Cu2POF5 (space group Imm2, No. 44)
functional: DFT (PBEsol)
remark: doubtful
⟨ε_∞⟩: 2.608
directionally averaged long-wavelength refractive index: 1.615

Zn4Hf3SnO12 (space group P-1, No. 2)
functional: DFT (r2SCAN)
⟨ε_∞⟩: 4.534
directionally averaged long-wavelength refractive index: 2.129

Sr3TiSn2O9 (space group P-3m1, No. 164)
functional: r2SCAN+D3(BJ)-ATM
⟨ε_∞⟩: 4.269
directionally averaged long-wavelength refractive index: 2.066
refractive index difference n_e − n_o: -0.011

CsCuClI (space group Cmcm, No. 63)
functional: DFT (r2SCAN)
⟨ε_∞⟩: 3.646
directionally averaged long-wavelength refractive index: 1.909

Cs4Pt2S2TeSe (space group Cm, No. 8), at 6 GPa
functional: r2SCAN+D3(BJ)-ATM
⟨ε_∞⟩: 6.181
directionally averaged long-wavelength refractive index: 2.486

Rb2CaSnO4 (space group P2/m, No. 10)
functional: DFT (PBEsol)
⟨ε_∞⟩: 3.825
directionally averaged long-wavelength refractive index: 1.956

MgPb2SnTe4 (space group C2/m)
functional: DFT (PBEsol)
remark: doubtful
⟨ε_∞⟩: 25.70
directionally averaged lattice thermal conductivity κ_L at 300 K: 1.312 W/(m K)
isotropic average of the lattice thermal conductivity tensor at 300 K in the absence of isotopic disorder: 1.315 W/(m K)
directionally averaged long-wavelength refractive index: 5.069

SnCdS2 (space group C2, No. 5)
functional: DFT (PBEsol)
remark: doubtful
⟨ε_∞⟩: 11.79
directionally averaged lattice thermal conductivity κ_L at 300 K: 1.944 W/(m K)
isotropic average of the lattice thermal conductivity tensor at 300 K in the absence of isotopic disorder: 1.955 W/(m K)
directionally averaged long-wavelength refractive index: 3.433

Mg2Si2PSbAs2 (space group C2, No. 5), -1.5% biaxial strain in the (001) plane
functional: DFT (PBEsol)
remark: doubtful
⟨ε_∞⟩: 11.00
directionally averaged long-wavelength refractive index: 3.316

MgAg2SiTe4 (space group I-4, No. 82)
functional: DFT (PBEsol)
remark: doubtful
⟨ε_∞⟩: 9.871
κ_L perpendicular to c at 300 K: 1.135 W/(m K)
directionally averaged long-wavelength refractive index: 3.142

K4H3Br (space group Pmmm)
functional: DFT (LDA)
⟨ε_∞⟩: 2.881
directionally averaged long-wavelength refractive index: 1.697

HfNb2WO10 (space group P4mm, No. 99)
functional: DFT (PBEsol)
⟨ε_∞⟩: 4.840
directionally averaged long-wavelength refractive index: 2.200

Hg2Te2SeS3 (space group Cm, No. 8)
functional: HLE16
remark: doubtful
⟨ε_∞⟩: 10.35
directionally averaged long-wavelength refractive index: 3.217

NaRbBi2O4 (space group C2, No. 5)
functional: r2SCAN+D3(BJ)-ATM
⟨ε_∞⟩: 3.686
directionally averaged long-wavelength refractive index: 1.920

BaS3 (space group Aea2, No. 41), +2.4% uniaxial strain along [010]
functional: DFT (PBEsol)
remark: doubtful
⟨ε_∞⟩: 5.384
directionally averaged long-wavelength refractive index: 2.320

Cd3Zn2STe4 (space group Imm2, No. 44)
functional: DFT (PBEsol)
remark: doubtful
⟨ε_∞⟩: 8.772
directionally averaged lattice thermal conductivity κ_L at 300 K: 4.512 W/(m K)
isotropic average of the lattice thermal conductivity tensor at 300 K in the absence of isotopic disorder: 4.591 W/(m K)
directionally averaged long-wavelength refractive index: 2.962

RbCaAt3 (space group P6_3/mmc, No. 194), on the lattice of CsCaAt3
functional: DFT (r2SCAN)
⟨ε_∞⟩: 3.458
directionally averaged long-wavelength refractive index: 1.859
refractive index difference n_e − n_o: 0.007

Cs2Cu2Cl2IBr (space group Amm2)
functional: DFT (r2SCAN)
⟨ε_∞⟩: 3.520
directionally averaged long-wavelength refractive index: 1.876

CsTl2NbTe4 (space group I-42m, No. 121)
functional: DFT (r2SCAN)
⟨ε_∞⟩: 6.957
directionally averaged long-wavelength refractive index: 2.638

ordered Na1.75Li0.25Te (space group P-43m, No. 215)
functional: DFT (PBEsol)
⟨ε_∞⟩: 4.444
directionally averaged long-wavelength refractive index: 2.108
refractive index difference n_e − n_o: 0.000

Rb2LaBiSe4 (space group P2/m, No. 10)
functional: DFT (r2SCAN)
⟨ε_∞⟩: 6.053
directionally averaged long-wavelength refractive index: 2.460

Ba2AuO2I (space group R-3m)
functional: DFT (PBEsol)
⟨ε_∞⟩: 4.205
directionally averaged long-wavelength refractive index: 2.051
refractive index difference n_e − n_o: 0.043

LiNbO3 (space group P-1, No. 2)
functional: DFT (r2SCAN)
⟨ε_∞⟩: 3.913
directionally averaged long-wavelength refractive index: 1.978
experimental value: LiNbO3 (R3c): electronic permittivity = 4.5 (single crystal, at 1060 nm, square of refractive index at 1.06 um), refractive index = 2.29 (single crystal, at 633 nm, listed as n0)

Li2ClBr (space group P-4m2), at 1 GPa
functional: DFT (LDA)
⟨ε_∞⟩: 2.760
directionally averaged long-wavelength refractive index: 1.661
refractive index difference n_e − n_o: -0.002

NbRhGe (space group F-43m, No. 216)
functional: DFT (PBEsol)
remark: doubtful
⟨ε_∞⟩: 22.83
directionally averaged long-wavelength refractive index: 4.778

HfZr2GeC4 (space group P3m1, No. 156)
functional: DFT (PBEsol)
remark: doubtful
⟨ε_∞⟩: 15.49
directionally averaged lattice thermal conductivity κ_L at 300 K: 36.18 W/(m K)
κ_L perpendicular to c at 300 K: 46.31 W/(m K)
lattice contribution to the c-axis thermal conductivity at 300 K: 15.93 W/(m K)
isotropic average of the lattice thermal conductivity tensor at 300 K in the absence of isotopic disorder: 41.98 W/(m K)
directionally averaged long-wavelength refractive index: 3.936

TlSeO3F (space group P2_1/m, No. 11)
functional: DFT (PBEsol)
⟨ε_∞⟩: 4.193
directionally averaged long-wavelength refractive index: 2.048

ZnHgTi2O6 (space group R3, No. 146)
functional: r2SCAN+D3(BJ)
⟨ε_∞⟩: 5.829
directionally averaged long-wavelength refractive index: 2.414
refractive index difference n_e − n_o: -0.195

Na4H2O2BrCl (space group Pm)
functional: AM05
⟨ε_∞⟩: 2.576
directionally averaged long-wavelength refractive index: 1.605

Rb2PdAs2 (space group Cmcm, No. 63)
functional: DFT (PBEsol)
remark: doubtful
⟨ε_∞⟩: 7.917
directionally averaged long-wavelength refractive index: 2.814

Mg2Pb3S3Se2 (space group R-3m, No. 166)
functional: DFT (PBEsol)
remark: doubtful
⟨ε_∞⟩: 11.47
directionally averaged lattice thermal conductivity κ_L at 300 K: 1.243 W/(m K)
κ_L perpendicular to c at 300 K: 1.275 W/(m K)
lattice contribution to the c-axis thermal conductivity at 300 K: 1.178 W/(m K)
isotropic average of the lattice thermal conductivity tensor at 300 K in the absence of isotopic disorder: 1.247 W/(m K)
directionally averaged long-wavelength refractive index: 3.387

Na2Al2SeS3 (space group P1)
functional: DFT (PBEsol)
⟨ε_∞⟩: 4.477
directionally averaged long-wavelength refractive index: 2.116